Calculated properties

Within DFT-LDA, Hf2RhAu3 in P4mm is found to have a density of states within about 0.4 eV of the Fermi energy of 0.444 states/eV per atom.
Zr$_{2}$HfS$_{6}$ in P$\bar{3}$1m, no. 162 was studied in rev-vdW-DF2 (remark: doubtful), where its CBM effective mass equals 0.59 mₑ.
S-site O in WC-type HfS (on 1 of 18 sublattice sites) was studied in MGGAC, where its density of states within about 0.4 eV of the Fermi energy equals 0.082 states/eV per atom.
Within hybrid DFT (HSE06), the (010) surface of V2Pt3Pd in Cmmm (11.4 Å film) is found to have a computed band gap of 0.00 eV.
The (100) surface of CaRhNiSi2 in I-4m2 (5.9 Å film) was studied in MS-B86bl, where its computed band gap equals 0.00 eV.
MnMo$_{2}$V$_{6}$(010) surface in C2/m, no. 12 (4.3-Å-thick slab) was studied in WC (remark: doubtful: it includes the strain energy of another functional's geometry), where its surface energy equals 3.07 J/m2.
Within hybrid DFT (HSE06), ZrHgS2 in C2/c (remark: doubtful: it includes the strain energy of another functional's geometry) is found to have a formation energy from the elements of -1.27 eV atom⁻¹.
Within vdW-DF3-opt2, Sn$_{4}$Ag in Ccce, no. 68 is found to have a volume of 25.7 Å3/atom.
Ga$_{4}$Co$_{2}$Hf$_{3}$ in P$\bar{6}$, no. 174 was studied in vdW-DF2 (remark: doubtful: it includes the strain energy of another functional's geometry), where its formation energy from the elements equals -0.31 eV atom⁻¹.
A neutral Sn-site vacancy in Sn$_{2}$BaO$_{3}$ in Pnna, no. 52 (24-atom supercell) was studied in r²SCAN+D3(BJ) (remark: doubtful), where its net spin magnetisation per cell equals 0.333 μB and its maximum spin magnetic moment on a single atom equals 0.078 μB.
A 2D slab of CrTe$_{2}$I in C2/m, no. 12 (2L) was studied in HSE06+D3(BJ), where its CBM effective mass equals 0.44 mₑ.
Mo-site Lu in Cr3Si-type SnMo$_{3}$ (on 1 of 24 sublattice sites) was studied in PET-OMat-S (machine-learned potential), where its energy of substitution equals 0.10 eV.
The (110) surface of La5InSe4 in I4/m (13.7 Å film) was studied in DFT (r2SCAN), where its work function equals 2.33 eV.
Within DFT (r2SCAN), Sc$_{2}$GeTe$_{4}$(001) surface in P$\bar{1}$, no. 2 (12.8-Å-thick slab) is found to have a surface energy of 0.84 J/m2.
Ga$_{4}$Pt$_{4}$La$_{3}$ in Immm, no. 71 was studied in PET-MAD-S 1.6 (machine-learned potential), where its K$_{0}$ equals 89 GPa.
A neutral Te vacancy (site 2 of 6) in Cd2HgZn3Te6 in Pm (24-atom cell, from the pure elements) was studied in DFT (PBEsol), where its E$_{f}$ equals 2.58 eV.
Within r²SCAN50, a neutral Si-on-Ge antisite in HfGe2SiO8 in C2/m (24-atom cell) is found to have a computed largest gap near E$_{F}$ of 8.069 eV and a computed electronic gap between occupied and empty levels of 8.069 eV.
Ga$_{2}$Zr(010) surface in Cmmm, no. 65 (19.2-Å-thick slab) was studied in DFT (r2SCAN), where its work function equals 3.95 eV.
A sheet of SbSeO in C2 (1 layer) was studied in rVV10, where its CBM effective mass equals 0.59 mₑ.
USbTe in P4/nmm, no. 129 was studied in DFT (PBEsol), where its unit-cell edge length a equals 4.248 Å and its lattice parameter c equals 8.826 Å. Experiment gives USbTe (P4/nmm) a = 4.321, c = 9.063 Å (ZrSiS type).
Within DFT (r2SCAN), Ir-site Pd in D019 Ir$_{3}$W in P6$_{3}$/mmc, no. 194 (on 1 of 18 sublattice sites) is found to have a unit-cell edge length a of 5.511 Å, a lattice parameter c of 4.402 Å, a ⟨d$_{NN}$⟩ (dopant site, 12-fold coordination) of 2.749 Å and a relative change in volume per atom of 0.141 %.
Within optB86b-vdW, Ta-site Pb in Ta$_{2}$Si in I4/mcm, no. 140 (on 1 of 16 sublattice sites) (remark: doubtful: it includes the strain energy of another functional's geometry) is found to have an energy of substitution of 3.65 eV.
Vanadium-site Y in CsCl-type RuV (on 1 of 16 sublattice sites) was studied in PBEsol+DMFT, where its max. long-lived d moment (PM state) equals 0.522 μB and its instantaneous d-shell moment (maximum over sites) equals 1.925 μB.
Within SOGGA11, SnAgAu$_{6}$ in P$\bar{6}$m2, no. 187 is found to have a density of states within about 0.4 eV of the Fermi energy of 0.285 states/eV per atom.
Within hybrid DFT (HSE06), orthorhombic ZnCd3STeSe2 in Amm2 is found to have a computed band gap of 0.91 eV.
Within optB88-vdW, SnIn$_{4}$Te$_{5}$ in I4/mmm, no. 139 is found to have a density of states within about 0.2 eV of the Fermi energy of 0.508 states/eV per atom.
Within hybrid DFT (HSE06), a neutral Nb-site vacancy in half-Heusler IrNbGe (24 atoms per supercell, pure elements as reference) (remark: doubtful: it includes the strain energy of another functional's geometry) is found to have an E$_{f}$ of 5.34 eV.
Within DFT (r2SCAN), B substituting for C (site 6 of 6) in Ge3Si5C6 in P1 (1 in 12) is found to have a unit-cell edge length a of 3.194 Å, a b lattice parameter of 5.662 Å, a lattice parameter c of 10.13 Å, a ⟨d$_{NN}$⟩ (dopant site, 4-fold coordination) of 1.966 Å and a relative change in volume per atom of 1.101 %.
ZrMgLi$_{2}$Se$_{4}$ in P2/m, no. 10 was studied in hybrid DFT (HSE06) (remark: doubtful: it includes the strain energy of another functional's geometry), where its formation energy from the elements equals -1.47 eV atom⁻¹.
Within HISS, a 2D slab of SnW$_{2}$S$_{5}$Te in Cm, no. 8 (2L) is found to have a computed band gap of 0.78 eV.
Within rev-vdW-DF2, GaCu$_{2}$PtSc$_{4}$ in R$\bar{3}$m, no. 166 is found to have a density of states within about 0.2 eV of the Fermi energy of 0.767 states/eV per atom.
A neutral Al-on-La antisite in LaRuPd2Al4 in R-3m (32-atom cell) was studied in HSEsol, where its density of states within about 0.4 eV of the Fermi energy equals 0.342 states/eV per atom.